Calculated properties

amorphous InGaZnO4 (cooled at 3 K/ps), Zn atom (neighbours O at 2.02, 2.04, 2.10 and 2.11 Å; H at 1.76 Å; nearest metal Zn at 2.77 Å; 1.76 Å from the defect) at interstitial H (charge -1; as H on metal; nearest metals Zn at 1.8 Å, In at 2.0 Å, Zn at 2.1 Å, Ga at 3.1 Å and Ga at 3.4 Å) by LAK ΔSCF on r2SCAN geometries (remark: not checked against measurements; a learned potential made the glass; usually not the lowest form at this charge; includes a lasting rearrangement of the glass; without the cell's charged background, about 0.2 eV higher per unit of positive charge) -> ΔE<sub>B</sub>(Zn 2p) with respect to the pristine-film Zn average -0.05 eV
amorphous oxide with a metal composition of In:Ga:Zn = 1:1:4, Zn atom (neighbours O at 1.89, 1.91 and 1.92 Å; nearest metal Zn at 2.85 Å; 2.32 Å from the defect) at an O vacancy (charge +2; the missing O was bonded to 1 In, 1 Ga and 1 Zn; nearest metals In at 2.2 Å, Zn at 2.3 Å, Ga at 2.8 Å, Zn at 3.1 Å and Zn at 3.4 Å) by LAK ΔSCF on r2SCAN geometries (remark: not checked against measurements; a learned potential made the glass; without the cell's charged background, about 0.2 eV higher per unit of positive charge) -> ΔE<sub>B</sub>(Zn 2p) with respect to the pristine-film Zn average 0.86 eV
amorphous In-Ga-Zn oxide (In:Ga:Zn = 1:3:2), Zn atom (neighbours O at 1.92, 1.97 and 2.31 Å; H at 1.57 Å; nearest metal Zn at 2.93 Å; 1.57 Å from the defect) at an O vacancy holding one H (charge -1; as H on metal; the missing O was bonded to 1 In, 1 Ga and 1 Zn; nearest metals Zn at 1.8 Å, In at 2.3 Å, Ga at 2.8 Å, Zn at 3.2 Å and Ga at 3.5 Å) by HSE06 ΔSCF on r2SCAN geometries (remark: not checked against measurements; a learned potential made the glass; metals trap two of the electrons, and in HSE06 such forms are almost never as stable as charge +1; includes a lasting rearrangement of the glass; without the cell's charged background, about 0.2 eV higher per unit of positive charge) -> ΔE<sub>B</sub>(Zn 2p) with respect to the pristine-film Zn average 0.19 eV
amorphous In-Ga-Zn oxide (In:Ga:Zn = 1:1:2), Zn atom (with a share of the trapped electrons; neighbours O at 2.00, 2.18 and 2.19 Å; nearest metal In at 2.56 Å; 1.62 Å from the defect) at an O vacancy holding one H (charge -1; as H on metal; the missing O was bonded to 1 In and 2 Zn; nearest metals Zn at 1.6 Å, Zn at 1.9 Å, In at 2.0 Å, Zn at 3.0 Å and Zn at 3.1 Å) by r2SCAN ΔSCF (remark: not checked against measurements; a learned potential made the glass; it may ionize in a larger cell; metals trap two of the electrons, and in HSE06 such forms are almost never as stable as charge +1; without the cell's charged background, about 0.2 eV higher per unit of positive charge) -> ΔE<sub>B</sub>(Zn 2p) with respect to the pristine-film Zn average 0.00 eV
ZnO, complex of copper incorporated on the zinc sublattice and a vacancy on the oxygen sublattice, charge +1, atom: Zn with 3 O at 1.89 to 1.90 Å, 2.4 Å from the defect by HSE06 ΔSCF on r2SCAN geometries (remark: such values missed their lab check, which had only other elements) -> Zn 2p core-level shift (CLS) referenced to the ideal bulk crystal 1.40 eV
amorphous oxide with a metal composition of In:Ga:Zn = 3:1:2, Zn atom (neighbours O at 1.87, 1.92, 2.02 and 2.05 Å; nearest metal In at 2.92 Å), pristine structure from quench run 6 by LAK ΔSCF on r2SCAN geometries (remark: not checked against measurements; a learned potential made the glass) -> ΔE<sub>B</sub>(Zn 2p) with respect to the pristine-film Zn average 0.29 eV
amorphous oxide with a metal composition of In:Ga:Zn = 4:2:3, Zn atom (neighbours O at 1.94, 1.94 and 2.01 Å; H at 1.70 Å; nearest metal In at 2.97 Å; 1.7 Å from the defect) at interstitial H (charge -1; as H on metal; nearest metals Zn at 1.7 Å, Zn at 1.8 Å, In at 2.4 Å, In at 3.2 Å and Ga at 3.2 Å) by HSE06 ΔSCF on r2SCAN geometries (remark: not checked against measurements; a learned potential made the glass; usually not the lowest form at this charge; includes a lasting rearrangement of the glass; without the cell's charged background, about 0.2 eV higher per unit of positive charge) -> ΔE<sub>B</sub>(Zn 2p) with respect to the pristine-film Zn average 0.18 eV
non-crystalline Al<sub>2</sub>O<sub>3</sub> layer over a non-crystalline In<sub>3</sub>GaZn<sub>2</sub>O<sub>8</sub> underlayer, Zn atom (bonded to 3 O at 1.88 to 2.21 Å and 1 N at 1.98 Å; bonded to the added N; 0.2 Å into the amorphous In3GaZn2O8 from the interface) at an O vacancy with added NH (charge 0; 1.1 Å into the amorphous In3GaZn2O8 from the interface) in a stack by HSE06 ΔSCF (remark: atoms' shifts narrowly missed their lab check; one small model of the interface) -> Zn 2p core-level shift with respect to the mean binding energy in the interior of a-In<sub>3</sub>GaZn<sub>2</sub>O<sub>8</sub> without the defect -0.01 eV